First-principles data

- Ge(110) whose top-layer Ge atoms each carry one F, etch step Cl2(g) → Cl (on its neighbour Ge) + Cl (on the site's own Ge), with the surface's Ge-Ge (the named bond) parted (the first reaction of Cl2 near the Ge-Ge chain bond of (*Ge)(*GeF)GeF2; once the site has reacted with 1 F2), 1.36 nm² slab cell: HSE06-D3(BJ)//r2SCAN+rVV10 (remark: not checked against measurements) pre-reaction adsorption energy, negative for a bound state -0.30 eV, ΔE from the separated reactants to the product -2.29 eV
- rutile TiO₂, H-Al pair (Hᵢ–Al_Ti), charge +1, spin 1/2, about C1 symmetry, nucleus: Al with 6 O at 1.87 to 1.96 Å, part of the defect, 1.94 Å from the atom with the most spin: DD-PBE0 on HSE06 geometries (remark: the isotropic part lacks core polarization) ²⁷Al isotropic hyperfine coupling constant -18.8 MHz, ²⁷Al anisotropic hyperfine constant b (A∥ = a + 2b) 1.01 MHz
- Cl-covered Si(111), reaction SiH4(g) + Cl* → SiH3* + HCl(g) (exchange with a surface group; the two bonds swap partners) at a surface Si atom, 1.15 nm² cell: r2SCAN+rVV10 zero-point correction to the barrier height measured from the adsorbed reactants -0.07 eV, zero-point vibrational energy (ZPVE) correction to the transition state energy with respect to the isolated reactants -0.05 eV, zero-point energy correction to the adsorption energy before reaction 0.02 eV, zero-point energy correction to the reaction energy (separated reactants to separated products) -0.01 eV
- amorphous 1:3:6 indium-gallium-zinc oxide, Zn atom (bonded to 4 O; 2.59 Å from the defect) at interstitial H (charge +1; as a hydroxyl; nearest metals Ga at 2.4 Å, Ga at 2.5 Å, Zn at 2.6 Å, Zn at 2.7 Å and Ga at 2.9 Å): HSE06 on r2SCAN geometries (remark: such values missed their lab check; a learned potential made the glass) nuclear quadrupole coupling constant C_Q of ⁶⁷Zn -15.9 MHz